With DD-r²SCAN, we obtain for a Pd substitutional in cubic diamond (carbon) (M_tot = 0 μ_B at q = +2, M_tot = 1 μ_B at q = +1) (remark: such values missed their lab check) an emission width at 0 K (electron capture at charge +2) of 0.23 eV and an emission width at 0 K (hole capture at charge +1) of 0.23 eV.

Calculations on the band of the symmetric C-H stretch of CH3 bonded to Si (3 modes per cell) at the reacting site before the step O-SiMe3* + ZnEt2 → O-ZnEt* + SiMe3Et (earlier: SiMe3(NMe2) binds at O-H and loses NMe2 as HNMe2) on hydroxylated α-Al2O3(0001) with a bridging OH density of 15.3 nm⁻² (supercell cross-section 1.4 nm²) with GGA-PBEsol yield a mean length of the stretching bonds of 1.105 Å.